At the DFT (r2SCAN) level, the neutral point defect V_{Ba} (14-fold site) in Ba3In3Ga2 (P6_3/mmc) (supercell of 32 atoms) shows an average nearest-neighbor outward relaxation at the defect site of -0.064 angstrom and a maximum host-atom displacement of 0.451 angstrom.

According to DFT (r2SCAN), the neutral point defect V_{Al} (site 1 of 5) in Mo2NiAl9 (P1) (supercell of 36 atoms) has an average nearest-neighbor outward relaxation at the defect site of -0.093 angstrom and a maximum host-atom displacement of 0.726 angstrom.

At the DFT (r2SCAN) level, the neutral point defect V_{Rb} in Rb2IrF6 (Fm-3m) (supercell of 36 atoms) shows an average nearest-neighbor outward relaxation at the defect site of 0.098 angstrom and a maximum host-atom displacement of 0.104 angstrom.

According to DFT (r2SCAN), the neutral point defect V_{Au} (7-fold site) in SrAu3Sn3 (Pmmn) (supercell of 28 atoms) has an average nearest-neighbor outward relaxation at the defect site of -0.121 angstrom and a maximum host-atom displacement of 0.161 angstrom.

According to DFT (r2SCAN), a neutral Y-on-Sc antisite in YScPd2 (Fm-3m) (32-atom cell) has an average nearest-neighbor outward relaxation at the defect site of 0.071 angstrom and a maximum host-atom displacement of 0.071 angstrom.

According to DFT (r2SCAN), a neutral Fe vacancy in FeZrF6 (Fm-3m) (32-atom cell) has an average nearest-neighbor outward relaxation at the defect site of 0.107 angstrom and a maximum host-atom displacement of 0.107 angstrom.

According to r²SCAN+D3(BJ), the neutral point defect Cl_{Br} in WCl3Br (Immm) (supercell of 30 atoms) has an average nearest-neighbor outward relaxation at the defect site of -0.013 angstrom and a maximum host-atom displacement of 0.045 angstrom.

According to DFT-PBEsol, a neutral Nb-on-Al antisite in NbCo9Al2 (P4/mmm) (48-atom cell) has an average nearest-neighbor outward relaxation at the defect site of 0.047 angstrom and a maximum host-atom displacement of 0.063 angstrom.

According to DFT (r2SCAN), the neutral point defect V_{S} in HfGaS (P4/nmm) (supercell of 48 atoms) has an average nearest-neighbor outward relaxation at the defect site of 0.033 angstrom and a maximum host-atom displacement of 0.064 angstrom.

At the DFT (r2SCAN) level, the neutral point defect V_{Ni} in TaNi3 (P6_3/mmc) (supercell of 24 atoms) shows an average nearest-neighbor outward relaxation at the defect site of -0.016 angstrom and a maximum host-atom displacement of 0.096 angstrom.

According to DFT-PBEsol, the neutral point defect V_{Zn} (site 1 of 3) in CdZnS2 (P3m1) (supercell of 36 atoms) has an average nearest-neighbor outward relaxation at the defect site of -0.008 angstrom and a maximum host-atom displacement of 0.276 angstrom.

At the DFT (r2SCAN) level, the neutral point defect V_{Mg} (site 5 of 7) in Mg14GaSn (Amm2) (supercell of 32 atoms) shows an average nearest-neighbor outward relaxation at the defect site of -0.040 angstrom and a maximum host-atom displacement of 0.100 angstrom.

According to DFT (r2SCAN), a neutral Cd-on-Zn antisite (site 1 of 2) in MgCdZn2Te4 (R3m) (32-atom cell) has an average nearest-neighbor outward relaxation at the defect site of 0.128 angstrom and a maximum host-atom displacement of 0.161 angstrom.

According to DFT (r2SCAN), a neutral Hf-on-Pb antisite in Tl2PbHfS4 (C2/c) (32-atom cell) has an average nearest-neighbor outward relaxation at the defect site of -0.303 angstrom and a maximum host-atom displacement of 0.386 angstrom.

At the DFT (r2SCAN) level, the neutral point defect V_{Co} in TiCoSi (P4/nmm) (supercell of 24 atoms) shows an average nearest-neighbor outward relaxation at the defect site of -0.031 angstrom and a maximum host-atom displacement of 0.125 angstrom.

At the DFT (r2SCAN) level, the neutral point defect V_{Nb} in NbAuAl (I4mm) (supercell of 27 atoms) shows an average nearest-neighbor outward relaxation at the defect site of -0.011 angstrom and a maximum host-atom displacement of 0.125 angstrom.

According to DFT (r2SCAN), the neutral point defect C_{N} in Hf2Ta2C3N (Pmmm) (supercell of 32 atoms) has an average nearest-neighbor outward relaxation at the defect site of -0.050 angstrom and a maximum host-atom displacement of 0.092 angstrom.

According to DFT (r2SCAN), a neutral S vacancy (site 1 of 3) in BeLa3CrS7 (P63) (24-atom cell) (remark: not the ground state) has an average nearest-neighbor outward relaxation at the defect site of 0.520 angstrom and a maximum host-atom displacement of 0.520 angstrom.

At the DFT (r2SCAN) level, the neutral point defect V_{P} (site 1 of 5) in Ga5Al2P5As2 (Cm) (supercell of 28 atoms) shows an average nearest-neighbor outward relaxation at the defect site of -0.172 angstrom and a maximum host-atom displacement of 0.594 angstrom.

According to hybrid DFT (HSE06), a neutral S vacancy (site 4 of 5) in CdZn5S5Se (Cm) (36-atom cell) has an average nearest-neighbor outward relaxation at the defect site of -0.203 angstrom and a maximum host-atom displacement of 0.610 angstrom.

According to DFT (r2SCAN), the neutral point defect V_{Tl} in thallium metaperiodate (I4_1/a) (supercell of 24 atoms) has an average nearest-neighbor outward relaxation at the defect site of 0.083 angstrom and a maximum host-atom displacement of 0.214 angstrom.

According to DFT (r2SCAN), the neutral point defect Rh_{Pt} in Sr2Rh3Pt (R-3m) (supercell of 24 atoms) has an average nearest-neighbor outward relaxation at the defect site of -0.020 angstrom and a maximum host-atom displacement of 0.024 angstrom.

At the DFT (r2SCAN) level, a neutral Ge vacancy (10-fold site) in BaPd6Ge4 (P-6m2) (33-atom cell) shows an average nearest-neighbor outward relaxation at the defect site of -0.013 angstrom and a maximum host-atom displacement of 0.250 angstrom.

According to DFT (r2SCAN), a neutral La vacancy in LaSc2Zn (P4/mmm) (32-atom cell) has an average nearest-neighbor outward relaxation at the defect site of -0.062 angstrom and a maximum host-atom displacement of 0.331 angstrom.